DFT results

HSE06 run on Cs2PdSb2 (P4/mmm) finished: calculated minimum direct energy gap = 0.46 eV
r²SCAN+rVV10 fit to orders run on MnPtRh2Se6 (R-3), transition: Néel finished: Weiss temperature θ from a fit to spin-configuration energies = -202 K, spin-wave bandwidth (total-energy mapping method) = 16 meV
PBE run on ReAlSi (Fdd2) finished: calculated minimum direct energy gap = 0.66 eV
r²SCAN run on K3NiSiO5 (P-1) finished: V/N = 16.2 Å^3/atom